First-principles data

Q: What does r²SCAN give for NiRhCu₁₄ (Amm2, no. 38)?
A: The volume is 11.6 Å³/atom.